First-principles data

## a single Mn adatom on Ta(100)
r2SCAN+rVV10 results
remark: functionals disagree on its spin
minimum adatom–Ta distance in the ground-state adsorption geometry: 2.73 angstrom
had at the global-minimum site (zero at the clean surface's outermost atom): 1.62 angstrom
Bader charge at the most stable site: -0.32 e
adatom local spin magnetic moment, magnitude, by Hirshfeld analysis at the energetically most favourable site: 3.78 μ_B